monoclinic zirconium oxide, Ge on the Zr site neighboring Ge on the Zr site (Ge$_{\mathrm{Zr}}$–Ge$_{\mathrm{Zr}}$), charge -1, spin 1/2, about C1 symmetry, nucleus: O with 3 Zr at 2.13 to 2.18 Å, 2.54 Å from the atom with the most spin by r2SCAN on HSE06 geometries (remark: this charge is never the stable one) => quadrupole coupling eQVzz/h of ¹⁷O -0.67 MHz, net spin on the atom (in its Voronoi cell) 0.095 electrons
gas-phase reaction NbF$_5$(C4H8O) → NbF$_4$(C4H8O) + F, thf: tetrahydrofuran by PBE0-D3(BJ)//ωB97X-D3(BJ) (remark: not checked against measurements) => bond dissociation energy at 0 K 5.29 eV
polar Pca2₁ HfO$_2$ with cation-site fractions of 3.12% Ca and 6.25% Ta, cell relaxed to zero stress, single Hf$_{29}$Ta$_2$CaO$_{64}$ SQS, all units switched together via the tetragonal structure by HSE06 on r2SCAN+rVV10 geometries => calculated band gap (at the transition state) 5.58 eV
bare SnO$_2$(110) in the rutile structure, ordered monolayer of the phosphonic acid C2H7O3P (R-PO(OH)2 → RPO3H* + H*, R = ethyl, H* on a surface anion) by rev-vdW-DF2 (remark: not checked against measurements; sensitive to the slab's thickness; a small difference, which magnifies errors; at one density or more, not every molecule is bonded to the surface; at one density or more, a proton has passed between the heads, so the equation gives their average form) => reaction energy per added molecule (on going from 3.11 to 4.66 per nm², negative if favourable) -1.3 eV
In-Zn-O in the amorphous phase (In:Zn at. ratio 1:5), Zn atom (bonded to 4 O; 3.98 Å from the defect) at an O vacancy holding two H (charge 0; as two H on metals; the missing O was bonded to 4 Zn; nearest metals Zn at 1.9 Å, Zn at 1.9 Å, Zn at 2.3 Å, Zn at 2.4 Å and Zn at 3.1 Å) by HSE06 on r2SCAN geometries (remark: such values missed their lab check; a learned potential made the glass) => quadrupole coupling C_Q of ⁶⁷Zn 22.1 MHz
La$_2$Si$_2$O$_7$ (amorphous), reaction La-O + H2 → La-H + H-O of one molecule with one La-O bond, single site chosen for a low-energy TS and product: bond length 2.36 Å, La under attack bound to 7 O, departing O bound to 3 La with angles of 109° and 110° to that bond by r2SCAN+rVV10 (remark: this method missed its lab check on reaction energies; a learned potential made the glass; other bonds change too; the search is unsure in glasses with a metal; the attacked bond doesn't fully break) => free energy of reaction (each gas at 1 bar, 25 °C) 0.22 eV, free energy of reaction (each gas at 1 bar, 400 °C) 0.68 eV, free energy of reaction (each gas at 1 bar, 900 °C) 1.28 eV
4H-carborundum, S on the C site neighboring a Si vacancy (S$_{\mathrm{C}}$–V$_{\mathrm{Si}}$), 4H polytype, charge -1, spin 1/2, on the hexagonal site of C and the quasi-cubic site of Si, about C1 symmetry, nucleus: S with 3 Si at 2.16 to 2.18 Å, part of the defect, 3.02 Å from the atom with the most spin by HSE (remark: the isotropic part lacks core polarization) => principal ³³S hyperfine value (smallest in size) 6.14 MHz, principal ³³S hyperfine value (middle in size) 6.43 MHz, principal ³³S hyperfine value (largest in size) 11.4 MHz
CH$_3$F adsorbed on the TiSi$_2$ (131) facet terminated by silicon and titanium (C54 structure, a axis shortest, c axis longest) by rev-vdW-DF2 (remark: this method missed its lab check on binding energies) => harmonic free energy of adsorption at 10 Pa (200 °C) 0.29 eV, harmonic free energy of adsorption at 10 Pa (300 °C) 0.51 eV, harmonic free energy of adsorption at 10 Pa (400 °C) 0.72 eV
a-HfO$_2$ with 6.7 surface OH sites per nm², band of the bend of OH bonded to two Hf (mixed with the antisymmetric Hf-O stretch of O bonded to two Hf; the 4th highest in wavenumber of 6 such; 5 modes per cell) at the reacting site before the step O-H* + O-HfCl3* → (O)2HfCl2* + HCl (earlier: HfCl4 binds at O-H and loses Cl as HCl), 1.2 nm² per periodic cell by r2SCAN+rVV10 (remark: such values missed their lab check in r2SCAN+rVV10; one small patch, and a learned potential made the glass) => harmonic wavenumber (intensity-weighted mean) 804 cm-1, harmonic wavenumber with D in place of H 662 cm-1
amorphous SiO2 between TiN(001) electrodes with 1.7 more O per nm², O atom (bonded to 2 Si at 1.57 to 1.59 Å with an angle of 154°; 2.5 Å from the defect's centre; 3.4 Å into the amorphous SiO2 from the electrode's outer plane) at interstitial O (1.8 Å into the amorphous SiO2 from the electrode's outer plane) in a stack by r2SCAN ΔSCF (remark: atoms' shifts narrowly missed their lab check; one small model of the interface) => core-level O 1s binding-energy shift (relative to the same atom without the defect) -0.04 eV
gallium mononitride, Mg on the Ga site neighboring Zn on the Ga site (Mg$_{\mathrm{Ga}}$–Zn$_{\mathrm{Ga}}$), defect charge 0, total spin 1, approximate point group Cs by DD-PBE0 on HSE06 geometries (remark: probably depends on the cell's size) => net spin on all the Ga atoms -0.07 electrons, net spin on all the Mg atoms 0.01 electrons, net spin on all the N atoms 2.00 electrons, net spin on all the Zn atoms 0.06 electrons
nickel (Fm-3m), isolated 0.4 nm thick (111) slab, number of atomic layers: 2, T: 300 K, transport axis: [10-1] by r2SCAN on rescaled PBEsol geometries (remark: not checked against measurements) => ballistic conductance per width 8.26 G₀/nm, ballistic conductance per cross-sectional area 1.59 ×10¹⁵ S/m², ratio to the bulk's ballistic conductance per area 0.939, ratio to the bulk's conductivity (at the same constant relaxation time) 1.04, share of the ballistic conductance in the majority spin channel 38 %